Calculated properties

- Zr2Si in I4/mcm, (101) surface, 8.2 Å film: RPBE (remark: doubtful: it includes the strain energy of another functional's geometry) surface energy 1.83 J/m²
- (11-20) AlAs3GaIn surface in No. 156, slab thickness = 4.2 Å: PBEsol+D3 (remark: doubtful: it includes the strain energy of another functional's geometry) surface energy 0.66 J/m²
- (11-20) hexagonal MoSi2 surface, slab thickness = 3.8 Å: DFT (PBEsol) surface energy 2.41 J/m²
- (110) FeNi surface in No. 123, slab thickness = 5.1 Å: DFT (PBE) (remark: doubtful: it includes the strain energy of another functional's geometry) surface energy 2.49 J/m²
- (11-20) CNNaO surface in No. 160, slab thickness = 6.9 Å: r²SCAN+rVV10 (remark: doubtful: it includes the strain energy of another functional's geometry) surface energy 0.34 J/m²
- (10-10) MoPZr surface in No. 189, slab thickness = 6.0 Å: SevenNet-0 (machine-learned potential) surface energy 1.89 J/m²
- (110) anatase O2Ti surface in No. 141, slab thickness = 6.7 Å: MACE-MPA-0 (machine-learned potential) surface energy 1.17 J/m² [measured: O2Ti (anatase, I41/amd): mean surface energy = 0.7 J/m²]
- (11-20) CrCsS2 surface in No. 166, slab thickness = 7.3 Å: DFT (PBE) (remark: doubtful: it includes the strain energy of another functional's geometry) surface energy 0.25 J/m²
- (110) IrRu surface in No. 123, slab thickness = 11.4 Å: DFT (PBEsol) surface energy 3.51 J/m²
- (100) SSe2TeZn4 surface in No. 121, slab thickness = 11.4 Å: WC (remark: doubtful: it includes the strain energy of another functional's geometry) surface energy 0.93 J/m²
- (11-20) delta-NW surface, slab thickness = 8.6 Å: SCAN (remark: doubtful: it includes the strain energy of another functional's geometry) surface energy 1.81 J/m²
- Zn3SSe2 in P63mc, (10-10) surface, 6.9 Å film: PET-OMAD-S (machine-learned potential) surface energy 0.36 J/m²
- (010) La3LuO6 surface in No. 8, slab thickness = 3.8 Å: r²SCAN+D3(BJ) (remark: doubtful: it includes the strain energy of another functional's geometry) surface energy 1.06 J/m²
- Ag2CO3 in P21/m, (001) surface, 14.8 Å film: PET-OMat-S (machine-learned potential) surface energy 0.33 J/m²
- (001) P2Pb2S7 surface in No. 5, slab thickness = 7.3 Å: PW91 (remark: doubtful: it includes the strain energy of another functional's geometry) surface energy 0.12 J/m²
- (110) rock-salt NTi surface, slab thickness = 5.9 Å: PET-OMat-S (machine-learned potential) surface energy 2.68 J/m²